Simulation summary

| compound | symmetry | theory | result |
|---|---|---|---|
| La4Ti5O2S12 | #38 | DFT-r2SCAN | a-axis hole mass m_h,a 1.6 m_0; hole effective mass along [010] 2.5 m_0; m_h* (∥ c) 2.7 m_0 |
| NaLiNpO4 | Imma | DFT-r2SCAN | net spin moment 0.00 μ_B/atom |
| RbLi2InCl6 | #148 | r2SCAN+rVV10 | V/N 27.2 A^3/atom |
| PrRhSi2 | Cmcm | DFT-r2SCAN | ⟨q_Bader⟩(Pr) 1.56 e; ⟨q_Bader⟩(Rh) -1.45 e; ⟨q_Bader⟩(Si) -0.05 e |
| Ce2Pd3Ge5 | #72 | DFT-r2SCAN | Ce 5d PDOS per atom integrated over occupied states 2.2; normalized first moment of the occupied Ce 5d projected density of states about E_F -2.83 eV; Ce 4f PDOS per atom integrated over occupied states 1.2; normalized first moment of the occupied Ce 4f projected density of states about E_F -0.46 eV; Pd 4d PDOS per atom integrated over occupied states 9.2; normalized first moment of the occupied Pd 4d projected density of states about E_F -3.94 eV |
| MnPd7 | #225 | DFT-r2SCAN | Bader volume averaged over Mn sites 10.8 Å^3; Bader volume averaged over Pd sites 15.5 Å^3 |
| Tutton salt Rb2Ni(SeO4)2·6H2O | - | r2SCAN+U | electron density-of-states effective mass 0.53 m_0; CB effective density of states at 300 K 9.7e+18 cm⁻³; energy difference from the first conduction band to the next with the same spin 0.50 eV; energy separation to the opposite-spin conduction band minimum 0.01 eV; hole effective mass m_h* 8.6 m_0; DOS effective mass m*_DOS (holes) 5.4 m_0 |
| Sr2YInTe5 | #36 | DFT-HSE06 | calculated direct band gap 1.59 eV; calculated band gap with SOC 1.34 eV; calculated lowest direct bandgap including spin-orbit interaction 1.34 eV |
| TaNi6Cu5 | #10 | DFT-r2SCAN | reflectance at a wavelength of 450 nm 58 %; reflectance at a wavelength of 550 nm 64 %; reflectance at a wavelength of 633 nm 67 %; reflectance at a wavelength of 650 nm 68 % |
| Nb4SnC2As | #187 | DFT-r2SCAN | elastic constant C11 286 GPa; elastic constant C12 96.1 GPa; elastic constant C13 161 GPa; elastic constant C33 290 GPa; elastic constant C44 124 GPa |
| ZrTa4Mn5 | #123 | DFT-r2SCAN | absorption cross section per unit volume of a small sphere in water from 400 to 700 nm 7.0 μm²/μm³; absorption cross section per unit volume of a small sphere in water from 700 to 1350 nm 2.8 μm²/μm³ |
| Sc6Mg23 | #225 | DFT-r2SCAN | V/N 23.2 A^3/atom |
| Ba5Co4MnO14 | #4 | r2SCAN+U | electron effective mass m* 9.20 m_0 |
| Y6As2PS3 | #12 | DFT-r2SCAN | width of the hyperbolic region 0.00 eV; mean interband ε″ (800–2500 nm) 2.4 |
| V3(P2S6)2 | C2 | r2SCAN+rVV10 | N(E_F) 0.26 per eV per atom |
| Nb6Mo5Cr | #71 | DFT-r2SCAN | V_zz at the Cr nucleus 0.43 ×10²¹ V/m²; η of the EFG at Cr 0.08; magnitude of the Cr quadrupole coupling constant 1.55 MHz; highest NQR transition frequency for Cr 0.778 MHz |
| Li2ReH9 | Cm | DFT-r2SCAN | calculated lowest direct bandgap including spin-orbit interaction 5.01 eV |
| In2VF4 | #139 | r2SCAN+U | V–F nearest-neighbor distance 2.07 angstrom; In–F nearest-neighbor distance 2.72 angstrom |
| C12H8Cl2N4Ni | #14 | r2SCAN+rVV10 | a-axis hole mass m_h,a 4.5 m_0; hole effective mass along [010] 39 m_0 |
| Y3Pt2AgIn3 | P-62m | DFT-r2SCAN | Ag–In nearest-neighbor distance 2.81 angstrom; Pt–In nearest-neighbor distance 2.89 angstrom; Y–Pt nearest-neighbor distance 3.02 angstrom |
| Mn2PtAl | #119 | DFT-r2SCAN | net spin moment 0.00 μ_B/atom |
| MgPd2Zn2 | #12 | DFT-r2SCAN | unscreened Drude plasma frequency ħω_p 6.45 eV; minimum Drude plasma frequency over polarization directions 5.12 eV; lowest volume plasmon energy E_p 12.61 eV; −Re(ε)/Im(ε) at a wavelength of 633 nm 1.2; solar absorptance of an opaque sample 30 %; light transmittance τ_v of a 10 nm layer 41 % |
| VMn2CoIr2Ga2 | #115 | DFT-r2SCAN | Co–Ga nearest-neighbor distance 2.54 angstrom; Ir–Ga nearest-neighbor distance 2.54 angstrom; Mn–Co nearest-neighbor distance 2.58 angstrom; Mn–Ir nearest-neighbor distance 2.58 angstrom; V–Mn nearest-neighbor distance 2.60 angstrom |
| Ta(O2)F5 | #44 | r2SCAN+rVV10 | largest spin magnetic moment in an atom-centered sphere 0.58 μ_B |